B4P3N (Imm2), +2% biaxial strain in the (010) plane
functional: GFN1-xTB (tight binding)
energy relative to the unstrained structure: 21.48 meV per atom
direction-averaged in-plane stress σ_ip (positive for tension): 11.64 GPa

NaLiSrSiO₄ (I4̄), -1% equibiaxial strain in (001)
functional: vdW-DF2
energy relative to the unstrained structure: 1.115 meV per atom
direction-averaged in-plane stress σ_ip (positive for tension): -1.324 GPa

BaMgPH (P6₃mc), -1% equibiaxial strain in (0001)
functional: PBEsol
energy relative to the unstrained structure: 1.541 meV per atom
direction-averaged in-plane stress σ_ip (positive for tension): -1.059 GPa

AgSnGaF6 (P312), -3% biaxial strain in the (11-20) plane
functional: r2SCAN
energy relative to the unstrained structure: -1.443 meV per atom
direction-averaged in-plane stress σ_ip (positive for tension): 0.260 GPa